According to r2SCAN+rVV10 on rev-vdW-DF2 geometries, an ordered monolayer of the phosphonic acid C6H7O3P (R-PO(OH)2 → RPO3H* + H*, R = phenyl, H* on a surface anion) on clean α-Al₂O₃(0001) surface (grafting density 2.56 molecules/nm², 1 per simulation cell) (remark: this kind of calculation missed its lab check; such changes were mostly too negative; protons moved, so the layer isn't quite the equation's product; includes a rearrangement of the surface) has a Φ_coated − Φ_uncoated (step in E_vac at zero band bending) of -0.47 eV.
According to BEEF-vdW on rev-vdW-DF2 geometries, an ordered monolayer of the thiol C11H24OS (R-SH → RS* + H*, R = 11-hydroxyundecyl, H* on a surface anion) on bare monoclinic HfO2(001) (2.53 molecules per nm², 2 per cell) (remark: this kind of calculation missed its lab check; such changes were mostly too negative; includes a rearrangement of the surface) has a Φ_coated − Φ_uncoated (step in E_vac at zero band bending) of -1.04 eV.
According to optB88-vdW on rev-vdW-DF2 geometries, an ordered monolayer of the thiol C11H22S (R-SH → RS* + ½ H2, R = undec-10-enyl) on unmodified copper (111) (grafting density 5.21 molecules/nm², 2 per simulation cell) (remark: this kind of calculation missed its lab check; without the metal adatoms that real thiolates bind; such changes were mostly too negative; noisy by about 0.05 eV) has an overlayer-induced change in work function ΔW of -1.08 eV.
According to optB88-vdW on rev-vdW-DF2 geometries, an ordered monolayer of the phosphonic acid C12H27O3P (R-PO(OH)2 → RPO3* + H2, R = dodecyl) on unmodified molybdenum (110) (grafting density 4.09 molecules/nm², 2 per simulation cell) (remark: this kind of calculation missed its lab check; such changes were mostly too negative; noisy by about 0.05 eV) has an overlayer-induced change in work function ΔW of -1.52 eV.
At the r2SCAN+rVV10 on rev-vdW-DF2 geometries level, an ordered monolayer of the alcohol C8H18O (R-OH → RO* + H*, R = octyl, H* on a surface anion) on clean Cu₂O(111) (grafting density 3.23 molecules/nm², 1 per simulation cell) (remark: this kind of calculation missed its lab check; such changes were mostly too negative; a non-stoichiometric surface may be more stable; protons moved, so the layer isn't quite the equation's product; includes a rearrangement of the surface) shows a Φ_coated − Φ_uncoated (step in E_vac at zero band bending) of -1.95 eV.
According to BEEF-vdW on rev-vdW-DF2 geometries, an ordered monolayer of the alkyne C20H38 (Ge-H* + R-C≡CH → Ge-CH=CHR*, R = octadecyl) on H:Ge(100)-(2×1) with one Ge–H bond per dimer atom (grafting density 3.13 molecules/nm², 1 per simulation cell) (remark: this kind of calculation missed its lab check; such changes were mostly too negative) has a Φ_coated − Φ_uncoated (step in E_vac at zero band bending) of -0.79 eV.
At the BEEF-vdW on rev-vdW-DF2 geometries level, an ordered monolayer of the sulfonic acid C12H26O3S (R-SO3H → RSO3* + H*, R = dodecyl, H* on a surface anion) on bare (101) surface of anatase TiO₂ (grafting density 5.17 molecules/nm², 2 per simulation cell) (remark: this kind of calculation missed its lab check; such changes were mostly too negative) shows a Φ_coated − Φ_uncoated (step in E_vac at zero band bending) of -0.79 eV.
At the optB88-vdW on rev-vdW-DF2 geometries level, an ordered monolayer of the silanetriol C8H20O3Si (O-H* + R-Si(OH)3 → O-Si(OH)2R* + H2O, R = octyl) on hydroxylated (0001) surface of α-quartz SiO₂ (geminal silanols, 9.7 OH/nm²) (grafting density 3.25 molecules/nm², 2 per simulation cell) (remark: this kind of calculation missed its lab check; such changes were mostly too negative; the silanes aren't cross-linked) shows a Φ_coated − Φ_uncoated (step in E_vac at zero band bending) of -0.40 eV.
At the BEEF-vdW on rev-vdW-DF2 geometries level, an ordered monolayer of the sulfonic acid C12H26O3S (R-SO3H → RSO3* + ½ H2, R = dodecyl) on unmodified tungsten (110) (grafting density 3.54 molecules/nm², 1 per simulation cell) (remark: this kind of calculation missed its lab check; such changes were mostly too negative) shows an overlayer-induced change in work function ΔW of -2.98 eV.
According to BEEF-vdW on rev-vdW-DF2 geometries, an ordered monolayer of the amine C8H19N (R-NH2 → RNH2*, R = octyl) on bare Co(0001) (3.81 molecules per nm², 1 per cell) (remark: this kind of calculation missed its lab check; such changes were mostly too negative) has an overlayer-induced change in work function ΔW of -2.52 eV.
According to rev-vdW-DF2, an ordered monolayer of the carboxylic acid C13H26O2 (R-COOH → RCOO* + ½ H2, R = dodecyl) on unmodified ruthenium (0001) (grafting density 4.54 molecules/nm², 2 per simulation cell) (remark: this kind of calculation missed its lab check; such changes were mostly too negative) has an overlayer-induced change in work function ΔW of -1.52 eV.
At the r2SCAN+rVV10 on rev-vdW-DF2 geometries level, an ordered monolayer of the alkyne C20H38 (Si-H* + R-C≡CH → Si-CH=CHR*, R = octadecyl) on Si(111), with one H on each top Si atom (5.21 molecules per nm², 2 per cell) (remark: this kind of calculation missed its lab check; such changes were mostly too negative) shows a Φ_coated − Φ_uncoated (step in E_vac at zero band bending) of -1.17 eV.